| Crystal | Symmetry | System | Method | Result |
|---|---|---|---|---|
| MgTa$_2$N$_3$(11$\bar{2}$0) surface | P6$_3$/mcm, #193 | - | r²SCAN | adsorption energy of H by r2SCAN -1.17 eV; adsorption energy of S by r2SCAN -3.70 eV; adsorption energy of H less that of S by r2SCAN 2.53 eV |
| Ta$_4$MoFe(110) surface | P4/mmm, #123 | - | r²SCAN | adsorption energy of H by r2SCAN -0.97 eV; adsorption energy of N by r2SCAN -3.24 eV; adsorption energy of H less that of N by r2SCAN 2.27 eV |
| BaCu$_3$Si$_2$(001) surface | C2/m, #12 | - | r²SCAN | adsorption energy of H by r2SCAN -0.35 eV; adsorption energy of O by r2SCAN -1.69 eV; adsorption energy of H less that of O by r2SCAN 1.34 eV |
| Ta$_6$NbW$_3$ | P2$_1$/m, #11 | - | r²SCAN | adsorption energy of H by r2SCAN -1.099 eV |
| Zr$_2$NiCu(10$\bar{1}$) surface | P2$_1$/m, #11 | - | r²SCAN | adsorption energy of H by r2SCAN -0.77 eV; adsorption energy of N by r2SCAN -2.21 eV; adsorption energy of H less that of N by r2SCAN 1.44 eV |
| Mg$_3$MnNi$_8$(10$\bar{1}$1) surface | R3m, #160 | - | r²SCAN | adsorption energy of H by r2SCAN -0.73 eV; adsorption energy of S by r2SCAN -2.96 eV; adsorption energy of H less that of S by r2SCAN 2.22 eV |
| InTi$_3$N$_2$(10$\bar{1}$0) surface | P6$_3$/mmc, #194 | - | r²SCAN | adsorption energy of H by r2SCAN -0.53 eV; adsorption energy of OH by r2SCAN -1.679 eV; adsorption energy of H less that of OH by r2SCAN 1.15 eV |
| PtAsS(100) surface | P2$_1$3, #198 | - | r²SCAN | adsorption energy of H by r2SCAN -0.312 eV; adsorption energy of CO by r2SCAN -0.34 eV; adsorption energy of H less that of CO by r2SCAN 0.02 eV |
| Sc5Te8 | C2/m | (11-1) surface | r²SCAN | adsorption energy of H by r2SCAN -0.12 eV |
| Ti$_4$C$_3$N(01$\bar{1}$8) surface | R$\bar{3}$m, #166 | - | r²SCAN | adsorption energy of H by r2SCAN -0.337 eV |
| ZrAl$_2$Si(112) surface | I$\bar{4}$m2, #119 | - | r²SCAN | adsorption energy of H by r2SCAN -0.605 eV; adsorption energy of CO by r2SCAN -1.42 eV; adsorption energy of H less that of CO by r2SCAN 0.82 eV |
| orthorhombic TiNiSi | Pnma | (210) surface | r²SCAN | adsorption energy of H by r2SCAN -1.00 eV; adsorption energy of OH by r2SCAN -1.12 eV; adsorption energy of H less that of OH by r2SCAN 0.12 eV |
| Cu5Au5Al2 | C2/m | - | r²SCAN | adsorption energy of H by r2SCAN -0.23 eV; adsorption energy of S by r2SCAN -1.54 eV; adsorption energy of H less that of S by r2SCAN 1.31 eV |
| Ta$_4$MoC$_4$(001) surface | I4/m, #87 | slab: large | r²SCAN | adsorption energy of H by r2SCAN -0.45 eV |
| TaSiAs | P4/nmm | (001) surface | r²SCAN | adsorption energy of H by r2SCAN -0.09 eV; adsorption energy of N by r2SCAN 1.07 eV; adsorption energy of H less that of N by r2SCAN -1.17 eV |
| ZrTa3N6 | P21/m | (30-1) surface, slab: large | r²SCAN | adsorption energy of H by r2SCAN -0.617 eV |